DFT results

Crystal; Symmetry; Case; Functional; Result
RuRh4Pt4; -; (100) film, about 8 Å thick (on the ordered crystal's own axes), with Ni for the outermost Pt; HISS; N(E) within ~0.2 eV of E_F 0.700 states/eV per atom
Cr₅Fe₃; Cmmm, no. 65; -; LDA; "N(E) within ~0.2 eV of E_F 0.774 states/eV per atom; near-E_F spin polarization 16.68 %; maximum spin magnetic moment on a single atom 2.441 μB"